First-principles data

niobium arsenide (101)/aluminum tantalate (010) interface by r²SCAN+rVV10 -> shortest interatomic distance across the interface 2.20 Å, interface dipole potential step ΔV 0.593 eV
CdPSe3/gallium(II) sulfide vdW heterojunction by r²SCAN+rVV10 with HSE06 band edges -> conduction band offset ΔEc (positive if lower in the bottom layer) -0.331 eV
LaZn (110)/Nb6C5 (11-1) interface by r²SCAN+rVV10 -> ideal work of separation 3.23 J/m², shortest interatomic distance across the interface 2.03 Å, Φ(film) − Φ(substrate) -1.25 eV
hafnium (0001)/AlInN2 (110) [wurtzite (10-10)] interface, coincidence cell 2 by r²SCAN+rVV10 (remark: this method failed a lab check: work of separation) -> ideal work of separation 3.69 J/m²